First-principles data

copper magnesium indium selenide CuMg$_{2}$InSe$_{4}$ in Cm, no. 8 | r2SCANh | formation energy per atom -1.0 eV per atom